DFT results

Task: estimate the r2SCAN meta-GGA result for W58Ni28Si14 glass (at.%) (remark: a learned potential made the glass).
Answer: mass per unit volume 15.0 g/cm3

Q: What does a learned potential give for (SiO2)0.844(La2O3)0.156 glass?
A: The mass per unit volume is 3.371 g/cm3, the atom density is 66.158 atoms/nm³ and the mean cation coordination number is 4.754.

Q: What does r2SCAN+rVV10 give for amorphous Zr57Al27Y16 oxynitride with 10% N (remark: a learned potential made the glass)?
A: The Cahill–Pohl κ_min at 300 K is 1.1 W/mK, the Cahill-Pohl minimum thermal conductivity at high temperature is 1.4 W/mK, the longitudinal wave velocity is 6.30 km/s and the transverse elastic wave velocity is 3.31 km/s.

Q: What does r2SCAN+rVV10 give for (HfO2)0.8(Y2O3)0.081(SiO2)0.119 glass (remark: a learned potential made the glass)?
A: The high-frequency dielectric constant ε_∞ is 4.05 and the static dielectric constant is 18.4.